{"compound": "CsBa2YBr8", "space_group": "P2/m", "method": "HSE06", "calculated least direct gap [eV]": 5.08, "calculated band gap with spin-orbit coupling [eV]": 4.77}